First-principles data

When ZnO:Nb (P6_3mc, N_Nb = 5.9×10²⁰ cm⁻³, substitutional on 1.39% of the Zn sublattice) (neutral-dopant supercell, cell held at the pristine r2SCAN lattice, mirror-only site symmetry, spin-orbit coupling omitted) is calculated with LAK on r2SCAN geometries (remark: not checked against measurements; another form is close in energy, and other methods may prefer it), the mean energy of the third-lowest majority-spin Nb d level in the conduction band above the valence band edge is 2.82 eV, the bottom of the third-lowest majority-spin Nb d level in the conduction band (above the valence band edge) is 2.81 eV, the top of the third-lowest majority-spin Nb d level in the conduction band (above the valence band edge) is 2.88 eV, the occupancy of the third-lowest spin-majority Nb-derived d level within the CB is 1 % and the share on Nb of the third-lowest majority-spin Nb d level in the conduction band is 71 %.